| Crystal | Space group | Theory | Result |
|---|---|---|---|
| Ba₂Hf₃S₈ | C2/m, monoclinic | r²SCAN+rVV10 | occupation n_5p per Ba atom 6.0; DOS-weighted average of E − E_VBM over occupied Ba 5p states -11.92 eV; occupation n_5d per Hf atom 2.6; occupation n_3p per S atom 4.9; DOS-weighted average of E − E_VBM over occupied S 3p states -1.94 eV |
| Cs2PtBr4Cl2 | I4/mmm | r²SCAN+rVV10 | occupation n_3p per Cl atom 5.5; DOS-weighted average of E − E_VBM over occupied Cl 3p states -2.07 eV |
| TiRh₂Sn₂ | Pmmn, orthorhombic | r²SCAN | occupation n_5p per Sn atom 2.7; band center ε_5p − EF of occupied Sn states -3.71 eV |
| CeAgMnF₆ | P3̄1c, trigonal | r²SCAN+U | occupation n_4d per Ag atom 10; DOS-weighted average of E − E_VBM over occupied Ag 4d states -2.24 eV; occupation n_5d per Ce atom 0.9; DOS-weighted average of E − E_VBM over occupied Ce 5d states -6.09 eV; occupation n_4f per Ce atom 1.2; DOS-weighted average of E − E_VBM over occupied Ce 4f states -0.38 eV |
| Ca3Ag2In | Cmmm | r²SCAN | occupation n_4d per Ag atom 9.9; band center ε_4d − EF of occupied Ag states -4.86 eV; occupation n_5s per In atom 1.6; band center ε_5s − EF of occupied In states -5.14 eV; occupation n_5p per In atom 3.2; band center ε_5p − EF of occupied In states -1.27 eV |
| Y₄ZnIn₃ | P4/mmm, tetragonal | r²SCAN | occupation n_5p per In atom 2.3; band center ε_5p − EF of occupied In states -2.14 eV |
| Ba₂Pt₆BAs | R3̄m, rhombohedral | r²SCAN | occupation n_4s per As atom 1.6; band center ε_4s − EF of occupied As states -12.49 eV; occupation n_4p per As atom 3.7; band center ε_4p − EF of occupied As states -4.76 eV |
| Tl₆I₃ClF₂ | C2/m, monoclinic | r²SCAN+rVV10 | occupation n_6s per Tl atom 1.9; DOS-weighted average of E − E_VBM over occupied Tl 6s states -4.27 eV; occupation n_6p per Tl atom 0.7; DOS-weighted average of E − E_VBM over occupied Tl 6p states -3.13 eV; occupation n_5p per I atom 5.2; DOS-weighted average of E − E_VBM over occupied I 5p states -1.89 eV |
| C₈H₁₆Ag₂N₈Pt | P1̄, triclinic | r²SCAN+rVV10 | occupation n_2p per N atom 3.8; DOS-weighted average of E − E_VBM over occupied N 2p states -5.47 eV; occupation n_1s per H atom 0.6; DOS-weighted average of E − E_VBM over occupied H 1s states -7.09 eV |
| Cu6ScO8Cl | Fm-3m | r²SCAN | occupation n_3d per Cu atom 9.2; band center ε_3d − EF of occupied Cu states -3.06 eV; occupation n_3d per Sc atom 1.1; band center ε_3d − EF of occupied Sc states -4.26 eV; occupation n_3p per Cl atom 5.7; band center ε_3p − EF of occupied Cl states -2.57 eV |
| CuC3N3H4Cl | P-1 | r²SCAN+rVV10 | occupation n_3d per Cu atom 9.7; DOS-weighted average of E − E_VBM over occupied Cu 3d states -0.75 eV; occupation n_2p per C atom 2.3; DOS-weighted average of E − E_VBM over occupied C 2p states -7.06 eV; occupation n_2p per N atom 2.8; DOS-weighted average of E − E_VBM over occupied N 2p states -6.19 eV |
| Ba₄Al₃Ge | Pmm2, orthorhombic | r²SCAN | occupation n_4p per Ge atom 3.8; band center ε_4p − EF of occupied Ge states -1.63 eV |
| BaSr₂UO₆ | Pc, monoclinic | r²SCAN | occupation n_5p per Ba atom 5.9; DOS-weighted average of E − E_VBM over occupied Ba 5p states -10.51 eV; occupation n_6d per U atom 1.8; DOS-weighted average of E − E_VBM over occupied U 6d states -2.68 eV; occupation n_5f per U atom 2.5; DOS-weighted average of E − E_VBM over occupied U 5f states -1.49 eV |
| CoNi2Pt | P4/mmm | r²SCAN | occupation n_3d per Co atom 7.7; band center ε_3d − EF of occupied Co states -2.78 eV; occupation n_3d per Ni atom 8.8; band center ε_3d − EF of occupied Ni states -2.27 eV; occupation n_5d per Pt atom 9.0; band center ε_5d − EF of occupied Pt states -4.12 eV |
| Ba2MgRh4Sb3 | P-4m2 | r²SCAN | occupation n_5p per Sb atom 3.7; band center ε_5p − EF of occupied Sb states -3.50 eV |
| Sr8IrGa2 | C2/m | r²SCAN | occupation n_5d per Ir atom 8.8; band center ε_5d − EF of occupied Ir states -1.63 eV; occupation n_4s per Ga atom 1.7; band center ε_4s − EF of occupied Ga states -5.54 eV; occupation n_4p per Ga atom 3.6; band center ε_4p − EF of occupied Ga states -0.85 eV |
| NaCuPtO4 | C2/m | r²SCAN+U | occupation n_3d per Cu atom 9.2; band center ε_3d − EF of occupied Cu states -4.03 eV; occupation n_5d per Pt atom 7.5; band center ε_5d − EF of occupied Pt states -4.14 eV; occupation n_2p per O atom 4.9; band center ε_2p − EF of occupied O states -3.59 eV |
| C7H5LaO7S | P-1 | r²SCAN+rVV10 | occupation n_5d per La atom 1.1; DOS-weighted average of E − E_VBM over occupied La 5d states -4.57 eV; occupation n_4f per La atom 0.2; DOS-weighted average of E − E_VBM over occupied La 4f states -3.15 eV; occupation n_1s per H atom 0.6; DOS-weighted average of E − E_VBM over occupied H 1s states -6.41 eV |
| SnAsI₅ | P1̄, triclinic | r²SCAN+rVV10 | occupation n_5p per I atom 5.1; DOS-weighted average of E − E_VBM over occupied I 5p states -2.22 eV |
| CsAgHgCl₄ | P2₁/m, monoclinic | r²SCAN+rVV10 | occupation n_3p per Cl atom 5.6; DOS-weighted average of E − E_VBM over occupied Cl 3p states -2.38 eV |
| Ho₂Ni₃Si₅ | Ibam, orthorhombic | r²SCAN | occupation n_5d per Ho atom 2.5; band center ε_5d − EF of occupied Ho states -3.42 eV; occupation n_3d per Ni atom 8.9; band center ε_3d − EF of occupied Ni states -2.89 eV; occupation n_3p per Si atom 2.9; band center ε_3p − EF of occupied Si states -4.37 eV |
| C₁₁H₁₂N₂OS | P1̄, triclinic | r²SCAN+rVV10 | occupation n_2p per C atom 2.8; DOS-weighted average of E − E_VBM over occupied C 2p states -4.89 eV; occupation n_1s per H atom 0.7; DOS-weighted average of E − E_VBM over occupied H 1s states -5.45 eV; occupation n_2p per O atom 4.6; DOS-weighted average of E − E_VBM over occupied O 2p states -3.53 eV |
| LaHfIr₂Zn | I4̄m2, tetragonal | r²SCAN | occupation n_5d per La atom 2.1; band center ε_5d − EF of occupied La states -2.88 eV; occupation n_4f per La atom 0.2; band center ε_4f − EF of occupied La states -2.18 eV; occupation n_5d per Hf atom 3.0; band center ε_5d − EF of occupied Hf states -2.74 eV |
| Hf₂AgAu₃ | P4mm, tetragonal | r²SCAN | occupation n_5d per Hf atom 3.2; band center ε_5d − EF of occupied Hf states -3.31 eV; occupation n_4d per Ag atom 9.7; band center ε_4d − EF of occupied Ag states -5.96 eV; occupation n_5d per Au atom 9.5; band center ε_5d − EF of occupied Au states -5.78 eV |
| NbNiAu | C2/m, monoclinic | r²SCAN | occupation n_4d per Nb atom 4.4; band center ε_4d − EF of occupied Nb states -2.68 eV; occupation n_3d per Ni atom 8.8; band center ε_3d − EF of occupied Ni states -2.11 eV; occupation n_5d per Au atom 9.6; band center ε_5d − EF of occupied Au states -5.46 eV |
| YPtAs | P63/mmc | r²SCAN | occupation n_4d per Y atom 2.0; band center ε_4d − EF of occupied Y states -3.19 eV; occupation n_5d per Pt atom 8.9; band center ε_5d − EF of occupied Pt states -3.74 eV; occupation n_4s per As atom 1.5; band center ε_4s − EF of occupied As states -12.02 eV |
| CaLaRh₂ | P4/mmm, tetragonal | r²SCAN | occupation n_5d per La atom 2.3; band center ε_5d − EF of occupied La states -2.28 eV; occupation n_4f per La atom 0.2; band center ε_4f − EF of occupied La states -1.65 eV; occupation n_4d per Rh atom 8.6; band center ε_4d − EF of occupied Rh states -1.87 eV |
| Y5CuIn4 | P4/mmm | r²SCAN | occupation n_4d per Y atom 2.1; band center ε_4d − EF of occupied Y states -1.95 eV; occupation n_3d per Cu atom 9.7; band center ε_3d − EF of occupied Cu states -3.14 eV; occupation n_5s per In atom 1.2; band center ε_5s − EF of occupied In states -5.83 eV |
| plutonium diantimonide (PuSb₂) | Cmce, orthorhombic | r²SCAN+rVV10 | occupation n_6d per Pu atom 2.5; occupation n_5f per Pu atom 5.3; band center ε_5f − EF of occupied Pu states -1.06 eV; occupation n_5s per Sb atom 1.5; band center ε_5s − EF of occupied Sb states -9.08 eV; occupation n_5p per Sb atom 3.2 |
| Hf₃Ni₂Pd₂As₄ | Pm, monoclinic | r²SCAN | occupation n_4s per As atom 1.5; band center ε_4s − EF of occupied As states -12.30 eV; occupation n_4p per As atom 3.8; band center ε_4p − EF of occupied As states -4.42 eV |
| La₄Cu | I4/m, tetragonal | r²SCAN | occupation n_5d per La atom 2.3; band center ε_5d − EF of occupied La states -1.11 eV; occupation n_4f per La atom 0.1; band center ε_4f − EF of occupied La states -0.88 eV; occupation n_3d per Cu atom 9.7; band center ε_3d − EF of occupied Cu states -3.02 eV |
| Cs₃Sn₂I₂Cl₅ | I4/mmm, tetragonal | r²SCAN+rVV10 | occupation n_5p per Cs atom 6.0; DOS-weighted average of E − E_VBM over occupied Cs 5p states -8.75 eV; occupation n_5s per Sn atom 1.9; DOS-weighted average of E − E_VBM over occupied Sn 5s states -5.80 eV; occupation n_5p per Sn atom 1.5; occupation n_5p per I atom 5.6 |